Calculated properties

Formula, System, Method, Result
second transition state of the Si-N bond-breaking wet-etch reaction of Si(OH)₃-NHSiH₃ (SiN_x cluster model) with aqueous OH⁻, "4 further explicit waters, etchant at 1 mol/L, associative path; at this point: H transfer", B3LYP-D4/C-PCM, distance between the central Si and the leaving N 1.924 Å; magnitude of the imaginary frequency ν‡ 1078 cm^-1
second TS of Si-N bond scission by HF in aqueous solution (SiF₃-NHSiH₃ cluster model of silicon nitride), "6 further explicit waters, etchant at 1 mol/L, associative path; at this point: H transfer", B3LYP-D4/C-PCM, distance between the central Si and the leaving N 1.783 Å; magnitude of the imaginary frequency ν‡ 985 cm^-1
the third transition state in the aqueous cleavage of the Si-N bond of SiF3-NHSiH3 (a cluster model of silicon nitride) by water (helped by H2SO4), "3 further explicit waters, etchant at 1 mol/L, its parts already together, associative path; at this point: Si-O forms and H transfer", B3LYP-D4/C-PCM, distance between the central Si and the leaving N 1.925 Å; magnitude of the imaginary frequency ν‡ 60 cm^-1; Si-O distance (forming bond) 2.991 Å; ∠(incoming group···central atom–leaving group) 74 °
"intermediate 2 of the SiF₃-NHSi(CH₃)₃ + OH⁻ reaction in water (Si–N scission, cluster model of SiCN)", "3 further explicit waters, etchant at 1 mol/L, associative path; at this point: adduct", B3LYP-D4/C-PCM, distance between the central Si and the leaving N 1.941 Å; length of the new Si-O bond 1.627 Å; bond angle between the newly attached and departing groups 95 °
second intermediate in the aqueous cleavage of the Si-N bond of Si(NH2)F2-N(SiH3)2 (a cluster model of silicon nitride) by HF2⁻ with NH4⁺, "3 further explicit waters, etchant at 1 mol/L, its parts already together, associative path; at this point: adduct", B3LYP-D4/C-PCM, distance between the central Si and the leaving N 1.722 Å